Task: estimate the scalar-relativistic LDA result for an isolated V⁰–Bi⁰ atom pair (pair energy minus the sum of the isolated-atom energies, lowest state found) (remark: not checked against measurements; lacks spin-orbit coupling, which matters here).
Answer: two-body interaction energy at 1.6 Å separation 14.46 eV, two-body interaction energy at 1.8 Å separation 4.451 eV, two-body interaction energy at 2 Å separation -0.408 eV, two-body interaction energy at 2.2 Å separation -2.351 eV and two-body interaction energy at 2.4 Å separation -2.903 eV

Q: What does r²SCAN+rVV10 give for an N atom (bonded to 2 C and Si) of intact adsorbed SiMe3(NMe2) on Ir(111), with a quarter layer of O in fcc hollows (2×2) (coverage 0.98 per nm²) (remark: at best metastable, as a reacted form is lower)?
A: The length of the shortest nitrogen–carbon bond is 1.38 Å, the longest N–C bond is 1.46 Å, the interatomic distance between bonded N and Si atoms is 1.78 Å and the height relative to the topmost heavy atom of the surface before adsorption is 2.5 Å.

Q: What does ωB97M-V/SMD//B3LYP-D4 give for Si nitride Si-N bond cleavage by OH⁻ (Si(NH₂)₃-NHSi(OH)₃ cluster, aqueous phase) (extra explicit waters: 3, etchant: 1 M, mechanism: associative) (remark: this method missed its lab check; in ωB97M-V/SMD it lies below a neighboring minimum, so is no barrier from that side)?
A: The relative Gibbs energy of TS2 (2 H transfers, 25 °C, separated reactants = 0) is 32.4 kJ mol⁻¹ and the ΔG‡ of TS4 (H transfer) measured from the separated reactants at 25 °C is 1.1 kJ mol⁻¹.

Task: estimate the transition-state theory on r²SCAN+rVV10 result for the etch step (*Si)SiCl3 → *SiCl + SiCl2(g) (SiCl2 leaving; once the site has reacted with 2 HCl) on Si₀.₅Ge₀.₅(100) 2×1 with a single Cl bonded to each dimer atom (surface area of 1.22 nm² per cell) (remark: this method missed its lab check on barriers; includes the strain of a crowded layer; one random arrangement of the alloy).
Answer: log10[k(25 °C)/s⁻¹] for crossing the barrier -14.5, log10[k(250 °C)/s⁻¹] for crossing the barrier -2.6 and log10[k(600 °C)/s⁻¹] for crossing the barrier 3.7

Task: estimate the PBEsol (partly with r²SCAN force constants) + T-matrix and Boltzmann transport result for Sn on Ga's site in zinc-blende GaSb (F-43m) (charge +1, no free-carrier scattering, 1e20 defects/cm³) (remark: the same calculation in r2SCAN missed its lab check on dopants that give free carriers; the defect's scattering is probably a little low; the host's gap nearly or wholly closes in this functional).
Answer: average inverse relaxation time for phonon-defect scattering at 0.5 THz (force-constant change ΔK only) 0.0060 ns⁻¹, average inverse relaxation time for phonon-defect scattering at 1 THz (force-constant change ΔK only) 0.17 ns⁻¹, average inverse relaxation time for phonon-defect scattering at 1.5 THz (force-constant change ΔK only) 9.9 ns⁻¹, average inverse relaxation time for phonon-defect scattering at 2 THz (force-constant change ΔK only) 4.7 ns⁻¹ and average inverse relaxation time for phonon-defect scattering at 3 THz (force-constant change ΔK only) 0.47 ns⁻¹

Q: What does TASK on r²SCAN geometries give for 3C-SiC (space group F-43m) with 1.56% of the C atoms replaced by Sn (7.6×10²⁰ cm⁻³) (periodic dopants in charge state q = 0, undoped lattice parameters from r2SCAN, w/o SOC) (remark: not checked against measurements)?
A: The theoretical mean energy of the Sn p level in the gap (above the valence band edge) is 0.96 eV, the theoretical bottom of the Sn p level in the gap (above the valence band edge) is 0.54 eV, the theoretical top of the Sn p level in the gap (above the valence band edge) is 1.25 eV, the in-gap Sn p-level filling is 100 % and the share on Sn of the Sn p level in the gap is 33 %.

Task: estimate the r²SCAN + Boltzmann transport with a constant mean free path result for InTi₂N MAX phase (r2SCAN lattice parameters and atomic positions) (remark: this method missed its lab check).
Answer: Hall carrier density at 295 K from the absolute value of the average Hall coefficient 1.82 ×10²² cm⁻³ and μH(295 K) per nm of mean free path 2.06 cm²/Vs

Task: estimate the GGA-PBEsol result for O at the (112̄3)[11̄00] symmetric tilt grain boundary in hcp Ru (segregant areal density 1.21 nm^-2) (remark: the same calculation in r2SCAN missed its lab check).
Answer: segregation energy at the most stable site, relative to the most stable site in bulk Ru (negative = bound) -1.86 eV

Q: What does rev-vdW-DF2 give for Mo(NH₂)F on Mo/N-terminated β-Mo₂N(001) (remark: this method missed its lab check)?
A: The ΔE_form (ref. Mo(s), HF(g), NH₃(g), H₂(g)) is -1.70 eV.

Task: estimate the LAK on r²SCAN geometries result for a Ga atom (bonded to 4 O; 3.42 Å from the defect) (the higher in coupling of 2 such) at interstitial H (charge +1; as a hydroxyl; nearest metals Ga at 2.3 Å, Zn at 2.6 Å, Zn at 2.7 Å, Ga at 2.9 Å and In at 3.1 Å) in reduced-density amorphous InGaZnO₄ (ρ = 5.53 g cm⁻³) (remark: such values missed their lab check; a learned potential made the glass).
Answer: quadrupole interaction constant C_Q of the ⁷¹Ga nucleus 22.3 MHz

Task: estimate the scalar-relativistic r²SCAN result for an isolated pair of neutral Na and Te atoms (lowest electronic state found, relative to the separate atoms) (remark: not checked against measurements).
Answer: two-body interaction energy at 2.2 Å separation -0.712 eV and two-body interaction energy at 2.4 Å separation -1.678 eV

Task: estimate the HSE06 (partly with r²SCAN force constants) + T-matrix and Boltzmann transport result for substitutional iridium (IrSi) in elemental silicon (electrically neutral, paramagnetic with 1 unpaired e⁻) (remark: the same calculation in r2SCAN missed its lab check; leaves out scattering by the defect's spin or reorientation; rough, as its electronic state depends on the k-points).
Answer: κ_lat(300 K) at a defect concentration of 1×10¹⁷ cm⁻³ 169 W/(m·K), lattice thermal conductivity at 300 K for a defect concentration of 1 × 10¹⁸ cm⁻³ 150 W/(m·K), kL (300 K, defect conc. 1e19 cm⁻³) 104 W/(m·K) and κL at 300 K with 1 × 10²⁰ defects/cm³ 44.4 W/(m·K)

Task: estimate the transition-state theory on rev-vdW-DF2//r²SCAN+rVV10 result for tetrakis(dimethylamido)titanium adsorbed on a full inhibitor layer of acetic acid (bound by AcOH + OH* → C2H3O2* + H2O; 3.4 per nm²) on OH-terminated amorphous SiO₂ (4.1 OH nm⁻²) (A = 1.45 nm², P = 10 Pa) (remark: not checked against measurements; one patch of a glass that a learned potential made; the slab has a lower form; with estimated vibrations).
Answer: log10 of the fractional coverage of physisorbed or chemisorbed intact molecules in equilibrium with the gas at 250 °C, not counting reactions -9.8

Task: estimate the rev-vdW-DF2 result for W(CO)₆ on clean Ta(110) (molecular adsorption, coverage 0.81 nm⁻²) (remark: at best metastable, as a reacted form is lower in r2SCAN+rVV10).
Answer: shortest adsorbate–surface W–Ta distance 2.81 Å

Q: What does transition-state theory on rev-vdW-DF2//r²SCAN+rVV10 give for the reaction Ru(EtCp)2 → C14H17Ru* + H* (by C-H scission; Ru(EtCp)2 = bis(ethylcyclopentadienyl)ruthenium) at a full inhibitor layer of aniline (bound by aniline → C6H6N* + ½ H2; 5.4 per nm²), less one molecule per cell, on clean (111) surface of copper (A = 1.48 nm², P = 10 Pa) (remark: not checked against measurements; assumes that the H is carried off; with estimated vibrations)?
A: The log10 of the net rate per site in s⁻¹ at 150 °C, ignoring competing reactions is -21.2, the log10 of the net rate per site in s⁻¹ at 250 °C, ignoring competing reactions is -17.3 and the log10 of the net rate per site in s⁻¹ at 350 °C, ignoring competing reactions is -14.5.

Task: estimate the r²SCAN result for Ta on Nb's site in ferroelectric LiNbO3 (R3c).
Answer: minimum Ta–O interatomic distance in charge state +4 1.83 Å and Δr(Ta) from the lattice site, q = +4 0.22 Å

Q: What does HSE06 give for F on O's site next to a vacancy of O in monoclinic HfO2 (P21/c) (charge -2, spin 1/2, on the O site with 4 Hf at a mean 2.20 Å and the O site with 3 Hf at a mean 2.08 Å, about C1 symmetry, nucleus: Hf with 7 O at 2.06 to 2.23 Å, 3.95 Å from the atom with the most spin) (remark: hardly checked against measurements for such a metal; the orbital term is left out, and may be large; the isotropic part lacks core polarization)?
A: The ¹⁷⁷Hf HFC principal value Aii (lowest in magnitude) is 20.1 MHz, the ¹⁷⁷Hf principal hyperfine coupling constant (middle by magnitude) is 22.3 MHz and the ¹⁷⁷Hf HFC principal value Aii (greatest in magnitude) is 22.8 MHz.

Q: What does r²SCAN-D4/SMD//B3LYP-D4 with no outer waters give for the reaction [Ti(OH)₄(H₂O)₂] + C₂H₅NO₂ ⇌ [Ti(C₂H₄NO₂)(OH)₃(H₂O)] + 2 H₂O in aqueous solution (ligand, in any protonation state: acetohydroxamate) (remark: not checked against measurements, and ωB97M-V/SMD's mean absolute error on binding constants is 8.1 log units)?
A: The base-10 logarithm of the equilibrium constant at 25 °C is 11.5.

Q: What does r²SCAN-D4/SMD//B3LYP-D4 give for the aqueous cleavage of the Si-Si bond of Si(OH)3-SiH3 (a cluster model of silicon) by HF (4 further explicit waters, etchant at 1 mol/L, associative path) (remark: this method missed its lab check)?
A: The free energy of activation ΔG_act (25 °C, max. rise from reactants or any prior minimum) is 63.6 kJ mol⁻¹ and the log10 of the Eyring rate constant per bond (s⁻¹) at 25 °C and 1 M etchant is 1.7.

Q: What does GGA-PBEsol give for structurally amorphous FeSi₂ (melt-quenched, begun with parallel moments) (remark: a learned potential made the glass)?
A: The mean size of an atom's magnetic moment is 0.01 μB and the largest size of an atom's magnetic moment is 0.41 μB.

Q: What does DD-r²SCAN give for an interstitial carbon atom (Cᵢ) in beta-trisilicon tetranitride (total magnetization (μB): 1 for q = -1, 0 for q = -2, metastable minimum for q = -1)?
A: The configuration coordinate displacement ΔQ for the -1/-2 transition is 2.96 amu^½ Å and the maximum atomic displacement between charge states -1 and -2 is 0.51 Å.

Q: What does LAK on r²SCAN geometries give for an O atom (bonded to 4 In; 2.91 Å from the defect) at an O vacancy (charge 0; the missing O was bonded to 3 In and 1 Ga; nearest metals Ga at 1.6 Å, In at 1.8 Å, In at 2.4 Å, In at 2.7 Å and In at 3.4 Å) in amorphous mixed oxide of indium, gallium and zinc in the atomic proportions 3:1:1 (remark: such values missed their lab check; a learned potential made the glass)?
A: The nuclear quadrupole coupling constant C_Q of ¹⁷O is 3.67 MHz.

Q: What does r²SCAN+rVV10//rev-vdW-DF2 give for SiI₃OCH(CH₃)₂/C54-TiSi₂(131) (Si/Ti-terminated, axis convention a < b < c) (remark: the same calculation in rev-vdW-DF2 missed its lab check on binding energies; an adsorbate has partly split; some starts fell apart, so it may be short-lived)?
A: The ΔG_ads (harmonic approximation, 200 °C, 10 Pa) is -1.36 eV, the ΔG_ads (harmonic approximation, 300 °C, 10 Pa) is -1.07 eV and the ΔG_ads (harmonic approximation, 400 °C, 10 Pa) is -0.78 eV.

Q: What does LC-ωPBE-D3(BJ)/SMD//B3LYP-D4 give for acid hydrolysis of the Si–N bond in the silicon nitride cluster model Si(NH₂)₂(OH)-N(SiH₃)₂ by H₃O⁺ in aqueous solution (extra explicit waters: 3, etchant: 1 M, mechanism: associative) (remark: this method missed its lab check; the change with temperature is unreliable; probably overstates the barrier, as another protonated group would leave first; ωB97M-V's Si-N barriers are far below those from measured etch rates)?
A: The log10 of the Eyring rate constant per bond (s⁻¹) at 80 °C and 1 M etchant is 2.5 and the log10 of the Eyring rate constant per bond (s⁻¹) at 160 °C and 1 M etchant is 4.0.

Task: estimate the r²SCAN result for an O atom (bonded to 1 In and 2 Ga; 3.19 Å from the defect) at an O vacancy (charge +2; the missing O was bonded to 2 In and 1 Ga; nearest metals In at 2.0 Å, In at 2.4 Å, Ga at 2.6 Å, Ga at 3.0 Å and Ga at 3.4 Å) in amorphous mixed oxide of indium, gallium and zinc in the atomic proportions 3:2:1 (remark: such values missed their lab check; a learned potential made the glass).
Answer: nuclear quadrupole coupling constant C_Q of ¹⁷O 5.62 MHz and η (EFG) 0.36

Q: What does B2GP-PLYP-D3(BJ)//ωB97X-D3(BJ) give for the appearance of O⁺ from gaseous Si(O)H₂ under electron impact (co-products: SiH₂ + 2 e⁻) (remark: not checked against measurements)?
A: The thermochemical threshold Eth(0 K) is 19.95 eV.

Task: estimate the HSE06 result for the magnesium-hydrogen pair (Mg_{Al}–Hᵢ) in corundum (aluminium oxide) (charge +2, spin 1, about C1 symmetry, nucleus: Mg with 6 O at 1.89 to 2.18 Å, part of the defect, 3.32 Å from the atom with the most spin).
Answer: ²⁵Mg nuclear quadrupole coupling constant 12.1 MHz, quadrupole asymmetry parameter 0.21 and spin-up minus spin-down electron count in the atom's Voronoi cell -0.001 electrons

Task: estimate the HSE06 result for an interstitial titanium atom (Tiᵢ) in 4H-carborundum (P6₃mc, #186) (4H polytype, charge 0, spin 1, about Cs symmetry, nucleus: Si with 4 C at 1.86 to 1.98 Å and 1 Ti at 2.45 Å, 2.45 Å from the atom with the most spin, mean of 2 alike) (remark: the ground state is unsure; the isotropic part lacks core polarization).
Answer: eigenvalue of A(²⁹Si) closest to zero 12.4 MHz, intermediate-magnitude principal value of the ²⁹Si hyperfine tensor 13.2 MHz and ²⁹Si principal hyperfine coupling constant of largest magnitude 15.2 MHz

Task: estimate the scalar-relativistic r²SCAN result for an isolated He⁰–Ba⁰ atom pair (pair energy minus the sum of the isolated-atom energies, lowest state found) (remark: not checked against measurements).
Answer: two-body interaction energy at 1.4 Å separation 8.682 eV, two-body interaction energy at 1.5 Å separation 6.254 eV, two-body interaction energy at 1.6 Å separation 4.488 eV, two-body interaction energy at 1.8 Å separation 2.306 eV, two-body interaction energy at 2 Å separation 1.220 eV and two-body interaction energy at 2.2 Å separation 0.700 eV

Task: estimate the GGA-PBEsol result for nickel-site copper (CuNi) in dinickel silicide (Pnma, #62) (Ni 4c site with nearest-neighbor Si at 2.32 Å) (remark: not checked against measurements).
Answer: formation energy above that of the most favorable Cu site, at the Ni-rich extreme where the formation energy of a native defect falls to zero 0.98 eV, formation energy above that of the most favorable Cu site, at the Si-rich extreme where the formation energy of a native defect falls to zero 0.00 eV and formation energy above that of the most favorable Cu site, for chemical potentials at the middle of their allowed range 0.00 eV

Q: What does rev-vdW-DF2 give for solid In(CH2SiMe3)3 (CH2SiMe3 has SMILES C[Si](C)(C)[CH2-]) (molecular solid crystallizing in P1̄, primitive cell containing 2 formula units) (remark: this method missed its lab check on differences between like compounds; this functional's sublimation energies depend on the pseudopotentials)?
A: The magnitude of the static lattice energy (vibrations neglected) is 122.7 kJ mol⁻¹, the subl. enthalpy (298 K) is 117.4 kJ mol⁻¹, the cohesive energy of the crystal relative to unrelaxed molecules is 152.3 kJ mol⁻¹ and the monomer relaxation energy E(optimized) − E(crystal geometry) is -29.5 kJ mol⁻¹.

Q: What does r²SCAN give for an O atom (bonded to 4 In; 2.75 Å from the defect) at interstitial H (charge -1; as a hydroxyl; nearest metals Ga at 2.4 Å, In at 2.8 Å, In at 3.0 Å, In at 3.1 Å and In at 3.1 Å) in amorphous mixed oxide of indium, gallium and zinc in the atomic proportions 10:1:1 (remark: such values missed their lab check; a learned potential made the glass; metals trap two of the electrons, and in HSE06 such forms are almost never as stable as charge +1; includes a lasting rearrangement of the glass; the sign means little, as η is near 1)?
A: The nuclear quadrupole coupling constant C_Q of ¹⁷O is -2.02 MHz and the η (EFG) is 0.92.